Computed values

With HSE06, we obtain for incorporated water (one molecule, as H2O or two hydroxyls) in amorphous In-Ga-Zn-O with [In]:[Ga]:[Zn] = 2:1:3 (at a site beside a void where it rests at charge 0 as two hydroxyls, with O bonded to Zn at 1.92 Å, Zn at 2.01 Å, In at 2.25 Å, and O bonded to Zn at 1.92 Å, Zn at 2.06 Å, Zn at 2.20 Å, Fermi level at the conduction band minimum, against water vapour) (remark: a learned potential made the glass; not checked against measurements, and a related check on crystals missed; without dispersion; one site in one model) a formation energy (charge 0) of -0.61 eV.

Calculations on dicobalt hexacarbonyl tert-butylacetylene adsorbed on TiN(111), with a full layer of O in the places of the next N, and H on one O in three (molecular adsorbate, areal density 0.62 nm⁻²) with r²SCAN+rVV10 (remark: an idealized termination) yield a net Bader charge on the adsorbate of -0.02 e and a work function change on adsorption of 0.27 eV.

Calculations on the reaction SiCl4(g) → SiCl3* + Cl* (dissociative adsorption; SiCl3 goes to the C atom and Cl to the Si atom) at an atom of a step's edge and the lower terrace's nearest (bare C and bare Si) on bilayer-stepped 4H-SiC(0001), otherwise H-saturated (2.62 nm² surface cell) with r²SCAN+rVV10 yield a Si-C distance at the transition state (a bond that the reaction forms) of 3.31 Å, a Cl-Si distance at the transition state (a bond that the reaction forms) of 2.37 Å, a Si-Cl distance at the transition state (a bond that the reaction breaks) of 2.18 Å and a lower bound on the transition state's imaginary frequency of 100 cm-1.

Calculations on SiH3Cl adsorbed on Mo(110) with r²SCAN+rVV10//rev-vdW-DF2 (remark: the same calculation in rev-vdW-DF2 missed its lab check; some starts fell apart, so it may be short-lived) yield an adsorption energy (negative if bound) of -2.84 eV and a formation energy (against SiH4(g), HCl(g) and H2(g)) of -3.63 eV.

Calculations on a free-standing (11-20) film of 6 cation layers cut from α (corundum, R-3c) Ga2O3 (indexed on a 5.0 × 5.0 × 13.4 Å cell, with 2 HF taken up on each face per 39 Å² cell) with PBEsol on r²SCAN+rVV10 geometries (remark: not checked against measurements) yield a surface energy (mean of both faces, relative to the crystal and free HF at 0 K) of -0.03 J/m², an energy relative to the bulk β (C2/m) phase and free HF at 0 K of 17.9 meV per cation, an energy of the crystal that it was cut from relative to the bulk β (C2/m) phase of 24.7 meV per cation and an energy change from the bare film (per HF taken up, negative if favorable) of -1.801 eV.

With r²SCAN+rVV10, we obtain for a Cl atom (in Cl3Si; bonded to Si; one of 2 alike) of reacted SiCl4 (split into Cl3Si (on Al and N) and Cl (on Al)) on pristine AlN(101̄0) (θ = 1.08 nm⁻²) (remark: other products may be lower) a bond length Cl-Si of 2.03 Å and a height above the adsorbate-free surface's top heavy atom of 3.0 Å.

With r²SCAN+rVV10, we obtain for antipolar orthorhombic (Pbca) HfO2 with Nd on 12.5% of the cation sites and compensating vacancies on 3.12% of the O sites (stress-free, one quasi-random Hf28Nd4O62 cell) an effective coordination number of Nd of 7.0, a mean bond length of Nd of 2.375 Å, an effective coordination number of Hf of 6.5, a mean bond length of Hf of 2.125 Å, an effective coordination number of O of 3.3 and a mean bond length of O of 2.139 Å.

With r2SCAN, we obtain for vacancy-compensated Zn-doped wurtzite AlN (Zn on 18.8% of cation sites, vacancies on 6.25% of N sites) (zero external stress, single Al₃₉Zn₉N₄₅ SQS cell, concerted ferroelectric switching via layered hexagonal geometry) (remark: not checked against measurements) a switching barrier of 185.7 meV per formula unit and an energy of the reversed state relative to the start, with the dopants left in place of 19.7 meV per formula unit.

Calculations on a free-standing (100) film of 6 cation layers cut from antipolar orthorhombic (Pbca) Hf0.5Zr0.5O2 (indexed on a 10.0 × 5.2 × 5.1 Å cell, Hf and Zr in alternate planes, with 2 × (O replaced by NH) on each face per 27 Å² cell) with r²SCAN+rVV10 (remark: not checked against measurements) yield a mean cation Bader charge in cation layer 1 (counted from the surface, mean of both faces) of 2.50 e, a mean cation Bader charge in cation layer 2 (counted from the surface, mean of both faces) of 2.62 e and a mean cation Bader charge in cation layer 3 (counted from the surface, mean of both faces) of 2.67 e.

Calculations on a Cl atom (bonded to Ta of the surface; one of 4 alike) of reacted SiCl4 (split into Si (on N) and 4 × Cl (on Ta)) on bare cubic TaN(100), distorted (coverage 0.65 per nm²) with PBEsol ΔSCF on r²SCAN+rVV10 geometries (remark: not checked against measurements; the thin slab distorts; the surface is metastable, as it has a lower form; the slab is probably too thin, so it may be 0.4 eV off; other products may be lower) yield a core-level Cl 2p3/2 binding-energy shift (relative to Cl bonded to Si in gaseous SiCl4, after adding the adsorbate-free surface's work function) of -4.35 eV.

With PBEsol, we obtain for a single Mo adatom on Pb-substituted Ru(0001) (Pb in 1/4 of the top layer) (remark: the adatom is metastable, as it's lower once it enters or rearranges the surface; the added element's arrangement is assumed) an energy change on exchange with a surface atom of -2.181 eV.

With PBEsol, we obtain for germanium-doped tetragonal ZrO₂ (P42/nmc) with 3.12% of cation sites taken by Ge and 3.12% of O sites empty without charge compensation (no applied stress, one SQS realization with cell contents Zr₃₁GeO₆₂) (remark: the same calculation in r2SCAN+rVV10 missed its lab check) a mean static permittivity (at fixed strain) of 48.2, a lowest principal static permittivity (at fixed strain) of 21.7, a middle principal static permittivity (at fixed strain) of 58.9 and a highest principal static permittivity (at fixed strain) of 63.9.